We ran hybrid DFT (HSE06) on a Cd atom occupying an Al lattice site (Cd(Al)) in AlN (charge 0, spin 1/2, about C3v symmetry, nucleus: Al with 4 N at 1.89 to 1.90 Å, 2.8 Å from the atom with the most spin) (remark: the isotropic part lacks core polarization) and found that its ²⁷Al isotropic hyperfine coupling constant is 5.39 MHz and its ²⁷Al anisotropic hyperfine constant b (A∥ = a + 2b) is 0.34 MHz.
When the Ge-C pair (Ge(Al)–C(O)) in alpha-Al2O3 in R-3c (charge 0, spin 1/2, about C1 symmetry, nucleus: Al with 5 O at 1.88 to 2.03 Å and 1 C at 1.91 Å, 1.91 Å from the atom with the most spin) is calculated with PBEsol on HSE06 geometries (remark: the isotropic part lacks core polarization), the ²⁷Al isotropic hyperfine coupling constant is -20.7 MHz and the ²⁷Al anisotropic hyperfine constant b (A∥ = a + 2b) is 2.02 MHz.